DFT results

LDA run on vacancy-ordered double perovskite Cs2SnBr6 (Fm-3m), (111) surface, 6.2 Å film (remark: doubtful: it includes the strain energy of another functional's geometry) finished: specific surface energy = 0.13 J/m²